Calculated properties

a shorted capacitor of polar (Pca21) HfO2 (001) between LaO-ended LaNiO3(001) electrodes (8 cation planes thick, cubic perovskite LaNiO3 strained to fit the film, abrupt single-domain model, polarization counted from cubic fluorite) was studied in self-consistent HSE06 on r2SCAN+rVV10 geometries (remark: the same calculation in HSE06 missed its lab check; the electrode is strained by up to 6.6%; an electrode reconstructed; a hybrid is unreliable in the metal), where its electron barrier (interface that the polarization points away from) equals 3.70 eV, its electron barrier (interface that the polarization points toward) equals 3.02 eV, its hole barrier (interface that the polarization points away from) equals 2.39 eV and its hole barrier (interface that the polarization points toward) equals 3.07 eV.
adsorbed pyridine on the bare Re(0001) surface (coverage 0.95 per nm², intact) was studied in r2SCAN+rVV10, where its deformation energy of the surface equals 0.14 eV, its deformation energy of the adsorbate equals 1.28 eV, its interaction energy of the deformed adsorbate and surface equals -4.06 eV and its nonlocal dispersion term of the adsorption energy equals -0.74 eV.
Within HSE06 (relaxed in HSE06), F_i in amorphous Ga2O3 (remark: a learned potential made the glass; not checked against measurements; a lower hop is often missed; one hop doesn't show how mobile it is) is found to have a standard deviation over sites of the lowest single-hop barrier (charge -1, F moves to another place) of 0.46 eV.
Within r2SCAN ΔSCF on r2SCAN+rVV10 geometries, a C atom (in C5H2F6O2; bonded to 3 F and C; one of 2 alike) of reacted hexafluoroacetylacetone (enol) (inserted into a surface Si-Si bond) on silicon (100) surface (2×1) whose dimers each carry one hydrogen atom and one NH2 group, with all the groups on the same side of the row (coverage 0.85 per nm²) (remark: not checked against measurements; other products may be lower) is found to have an initial-state part of the C 1s shift (relative to C bonded to 3 F and C in gaseous Hhfac, a mean over 2 such atoms) of -0.83 eV.
Within RPBE on r2SCAN+rVV10 geometries, one manganese atom on an unsupported InSe monolayer with one selenium vacancy on the upper side (remark: not checked against measurements; a trap on the path costs more to leave; from below, a trap on the path costs more to leave; assumes that the spin changes freely; leaving the opening costs more) is found to have a barrier to pass through the sheet from where it lands (from above) of 0.80 eV and a barrier to pass through the sheet from where it lands (from below) of 0.22 eV.
Within r2SCAN+rVV10, a surface O atom (bonded to Si, and to Sb of the adsorbate; 0.3 Å below the adsorbate-free surface's top heavy atom) beside the adsorbed product of the step O-H* + Sb(OEt)3 → O-Sb(OEt)2* + EtOH on α-cristobalite SiO2 (101) with silanol number αOH = 4.9 nm⁻² (single silanols) (coverage 0.61 per nm²) (remark: the product may have lower forms) is found to have a bond length O-Si of 1.60 Å and a bond length O-Sb (to the adsorbate) of 1.95 Å.
Within hybrid DFT (HSE06), tantalum on the hafnium site (TaHf) in ordered Hf0.5Zr0.5O2 (space group Pc) (polar orthorhombic phase, Hf and Zr in alternate (001) planes, charge -2, spin 1/2, about C1 symmetry, nucleus: Hf with 7 O at 2.06 to 2.44 Å, 3.13 Å from the atom with the most spin) (remark: hardly checked against measurements for such a metal; this charge is never the stable one; the isotropic part lacks core polarization) is found to have a principal ¹⁷⁷Hf hyperfine value (smallest in size) of 17.0 MHz, a principal ¹⁷⁷Hf hyperfine value (middle in size) of 20.1 MHz and a principal ¹⁷⁷Hf hyperfine value (largest in size) of 29.9 MHz.
Within binary-encounter-Bethe (BEB) theory on G0W0 levels//ωB97X-D3(BJ), gaseous CoOF2 (name: difluorooxocobalt) (remark: not checked against measurements) is found to have a total electron-impact ionization cross section at 200 eV of 6.60 Å², a total electron-impact ionization cross section at 500 eV of 4.57 Å² and a total electron-impact ionization cross section at 1000 eV of 2.98 Å².
A Ga atom (bonded to 5 O; to 6 O without the defect; 2.39 Å from the defect) at an O vacancy with one H 2.3 Å away (charge -1; as H on metal; the missing O was bonded to 2 In and 2 Ga; the metals nearest to the vacant site are In at 1.8 Å, Ga at 2.2 Å, In at 2.4 Å, Ga at 2.4 Å and In at 2.8 Å) in amorphous In-Ga-Zn-O (In:Ga:Zn = 3:2:1) was studied in DFT (r2SCAN) (remark: such values missed their lab check; a learned potential made the glass; metals trap two of the electrons, and in HSE06 such forms are almost never as stable as charge +1), where its quadrupole coupling C_Q of ⁷¹Ga equals -7.1 MHz and its field-gradient asymmetry η equals 0.56.
Barium on the zirconium site (BaZr) in baddeleyite (zirconium dioxide) (net spin 2 μB at charge +2 and 1 μB at charge +1) was studied in HSE06 + one-dimensional multiphonon theory (remark: the same atoms are lower as another defect; the carrier changes its orbital on the way; the host also self-traps holes; from an extrapolated curve; such values missed their lab check badly, and real capture can be far faster), where its direct multiphonon capture cross-section at 300 K (hole capture at charge +1) equals 7e-18 cm², its direct multiphonon capture cross-section at 150 K (hole capture at charge +1) equals 4.2e-19 cm², its direct multiphonon capture cross-section at 450 K (hole capture at charge +1) equals 2.9e-17 cm², its direct multiphonon capture coefficient at 300 K (hole capture at charge +1) equals 4.5e-11 cm³/s and its activation energy of the capture cross-section near 300 K (hole capture at charge +1) equals 0.10 eV.
Within hybrid DFT (HSE06), a calcium vacancy (VCa) in α-calcium fluoride (net spin 1 μB at charge -1 and 0 μB at charge -2) is found to have a mass-weighted displacement ΔQ between the charge states (-1/-2) of 4.68 amu^½ Å and a largest displacement of an atom between the charge states (-1/-2) of 0.65 Å.
an unsupported (001) nanosheet comprising 6 cationic layers of m-ZrO2 (P21/c) (2×1 cell, bare, doped with 1 Al for Zr and 1 interstitial H per 54 Å² cell, dopants in the second cation layer) was studied in one-shot HSE06 on r2SCAN+rVV10 orbitals and geometries (remark: not checked against measurements; the k-mesh can miss a band edge), where its ionisation energy (face near the dopants) equals 8.75 eV, its ionisation energy (far face) equals 8.86 eV, its electron affinity (face near the dopants) equals 3.19 eV, its electron affinity (far face) equals 3.31 eV and its theoretical band gap (counting any surface states) equals 5.55 eV.
Within PBEsol ΔSCF on r2SCAN+rVV10 geometries, an N atom (in C8H25N4Ti; bonded to 2 C and Ti; accepting an H bond from O; one of 3 alike) of reacted Ti(NMe2)4 (turned into C8H25N4Ti (with H from the slab, on O)) on hydroxylated anatase TiO2(001), with 4.7 terminal OH per nm² (coverage 0.78 per nm²) (remark: its lab check passed, but had no case like this; the real surface's full reconstruction is left out; other products may be lower) is found to have a core-level N 1s binding energy (from the vacuum level of the adsorbate-free surface, calibrated to one measured line) of 403.64 eV.
SiH2I2 adsorbed on the Si-terminated CoSi2(111) surface pre-covered by 9.0 Cl nm⁻² (1.12 nm² cell) was studied in RPBE//rev-vdW-DF2 (remark: the same calculation in rev-vdW-DF2 missed its lab check on clean surfaces; the surface itself rearranges; may include a further rebuilding of the surface), where its adsorption energy (negative if bound) equals 0.19 eV and its change in adsorption energy from the clean surface (positive if weaker) equals -0.05 eV.
A Ga atom (neighbours O at 1.85, 1.93, 1.95 and 2.05 Å; H at 1.65 Å; nearest metal Ga at 2.85 Å; 1.65 Å from the defect) at an O vacancy with two H 4.0 and 5.8 Å away (charge +2; as one H on metal and a hydroxyl; the missing O was bonded to 3 Ga; the metals nearest to the vacant site are Ga at 2.1 Å, Ga at 2.2 Å, Ga at 2.6 Å, Ga at 2.8 Å and Ga at 3.0 Å) in amorphous In-Ga oxide (In:Ga = 1:5) was studied in LAK ΔSCF on r2SCAN geometries (remark: not checked against measurements; a learned potential made the glass; includes a lasting rearrangement of the glass; without the cell's charged background, about 0.2 eV higher per unit of positive charge), where its core-level Ga 2p binding-energy shift (relative to its element's mean in the defect-free film) equals 0.16 eV.
a ligand-exchange intermediate for MoI4(g) + BCl3(g) → MoClI3(g) + BCl2I(g) (triplet, with both the old and the new bonds) was studied in PBE0-D3(BJ)//ωB97X-D3(BJ) (remark: not checked against measurements), where its enthalpy at 298 K relative to the separated reactants equals 10.9 kJ/mol.